DFT-r2SCAN gives Ba2HfOS3 (space group Immm) a conduction-band effective mass of 0.61 m0.